{"compound": "Ca3Se2Te", "space_group": "P-3m1", "method": "N12", "incompressibility [GPa]": 45}
{"compound": "PbNb2GaSb2", "space_group": "P-4m2", "method": "DFT (PBEsol)", "incompressibility [GPa]": 121}